Crystal  Space group  Method  Calculated bandgap energy [eV]
HfNbO4  Pc  DFT-r2SCAN  0.00